Simulation summary

K2O2 [Cmce] by B3LYP → E_f -1.17 eV/atom; vs lab value: formation enthalpy -495.8 kJ/mol (298 K)